Simulation summary

C4 Ge1 Mn16 [#12] by r2SCAN => 3d-projected local density of states at the Fermi level per eV per manganese atom 0.43, 4s-projected local density of states at the Fermi level per eV per germanium atom 0.013, 4p-projected local density of states at the Fermi level per eV per germanium atom 0.18, 2p-projected local density of states at the Fermi level per eV per carbon atom 0.085
Ca1 Ge1 Nb1 [#129] by r2SCAN => 3d-projected local density of states at the Fermi level per eV per calcium atom 0.20, 4d-projected local density of states at the Fermi level per eV per niobium atom 0.86, 4s-projected local density of states at the Fermi level per eV per germanium atom 0.012, 4p-projected local density of states at the Fermi level per eV per germanium atom 0.44
Ba2 In4 Sn1 Zn3 [#115] by r2SCAN => 5d-projected local density of states at the Fermi level per eV per barium atom 0.43, 3d-projected local density of states at the Fermi level per eV per zinc atom 0.009, 5s-projected local density of states at the Fermi level per eV per indium atom 0.040, 5p-projected local density of states at the Fermi level per eV per indium atom 0.44, 5s-projected local density of states at the Fermi level per eV per tin atom 0.061, 5p-projected local density of states at the Fermi level per eV per tin atom 0.30
Al1 Ca1 [#59] by r2SCAN => 3d-projected local density of states at the Fermi level per eV per calcium atom 0.44, 3p-projected local density of states at the Fermi level per eV per aluminum atom 0.29
Cu4 Pa1 Pd1 [#216] by r2SCAN => 6d-projected local density of states at the Fermi level per eV per protactinium atom 0.63, 5f-projected local density of states at the Fermi level per eV per protactinium atom 1.61, 4d-projected local density of states at the Fermi level per eV per palladium atom 0.12, 3d-projected local density of states at the Fermi level per eV per copper atom 0.12
Ba3Mg2Au4 [C2/m] by r2SCAN => 5d-projected local density of states at the Fermi level per eV per barium atom 0.96, 5d-projected local density of states at the Fermi level per eV per gold atom 0.050
Fe1 La1 P2 Ru1 [#119] by r2SCAN => 5d-projected local density of states at the Fermi level per eV per lanthanum atom 0.85, 4f-projected local density of states at the Fermi level per eV per lanthanum atom 0.14, 3d-projected local density of states at the Fermi level per eV per iron atom 1.23, 4d-projected local density of states at the Fermi level per eV per ruthenium atom 0.52, 3p-projected local density of states at the Fermi level per eV per phosphorus atom 0.23
Cd1 O8 Rb1 S2 [#147] by r2SCAN => 4d-projected local density of states at the Fermi level per eV per cadmium atom 0.22, 3p-projected local density of states at the Fermi level per eV per sulfur atom 0.002, 2p-projected local density of states at the Fermi level per eV per oxygen atom 0.99
Ni1 Pd1 Si2 Sr1 [#119] by r2SCAN => 4d-projected local density of states at the Fermi level per eV per strontium atom 0.47, 3d-projected local density of states at the Fermi level per eV per nickel atom 0.78, 4d-projected local density of states at the Fermi level per eV per palladium atom 0.32, 3p-projected local density of states at the Fermi level per eV per silicon atom 0.48
Mg1 Ti1 [#67] by r2SCAN => 3d-projected local density of states at the Fermi level per eV per titanium atom 0.77
Mg1 Sc3 [#71] by r2SCAN => 3d-projected local density of states at the Fermi level per eV per scandium atom 1.00
Ga3 Pd2 Y1 [#191] by r2SCAN => 4d-projected local density of states at the Fermi level per eV per yttrium atom 0.49, 4d-projected local density of states at the Fermi level per eV per palladium atom 0.20, 4s-projected local density of states at the Fermi level per eV per gallium atom 0.024, 4p-projected local density of states at the Fermi level per eV per gallium atom 0.29